[PBEsol] YScInN3 (space group P3m1): shear modulus (VRH average) = 106.1 GPa, VRH Young's modulus = 267.3 GPa, second-order elastic constant C11 = 355.4 GPa, second-order elastic constant C12 = 112.8 GPa, second-order elastic constant C13 = 97.79 GPa